Crystal; Case; Method; Remark; Result
Si(111) (rest of the surface covered with H); reaction Br* + H* → HBr(g) (recombinative desorption) at two neighbouring top atoms (Si-Br and Si-H), 1.15 nm² surface cell; r²SCAN+rVV10; its k-points omit Γ, so the gap may be too wide; "pre-reaction HOMO level of the slab relative to E_vac -5.20 eV; E_LUMO of the slab vs. vacuum (before the step) -3.94 eV; energy of the slab's highest occupied state with respect to vacuum after reaction and desorption of any gaseous byproduct -5.04 eV; slab ε_LUMO referenced to the vacuum level (after the step, any evolved gas removed) -3.99 eV"
(101) surface of α-cristobalite SiO2 with 4.9 Q³ silanols per nm²; "reaction O-GaEt2* + H → O-GaEt(CH2CH2)* + H2 (hydrogen abstraction by a radical; following O-H* + GaEt3 → O-GaEt2* + C2H6; the grafted Ga is bonded to one O and one OH of the surface), 1.63 nm² surface cell"; r²SCAN+rVV10; -; "pre-reaction HOMO level of the slab relative to E_vac -6.14 eV; E_LUMO of the slab vs. vacuum (before the step) -1.47 eV; out-of-plane dipole moment change per cell from the starting surface to the transition state (outward positive) -0.15 e Å"
Ge(111) surface with each topmost Ge atom bonded to one H atom; "etch step (*Ge)GeF3 + HF(g) + H2O(g) → *GeH + GeF4(g) + H2O(g) (HF breaking the last Ge-Ge back bond, with H2O as the proton's relay; once the site has reacted with 2 HF), 1.25 nm² supercell"; r²SCAN+rVV10; "its k-points omit Γ, so the gap may be too wide; may include the relief of strain in an etched pit; other bonds change too; the product probably lies well above its usual form"; "E_HOMO − E_vac of the slab (after the step, any gaseous product desorbed) -4.65 eV; position of the slab's lowest empty electronic level after the step and loss of any gaseous product (vacuum level set to zero) -3.21 eV"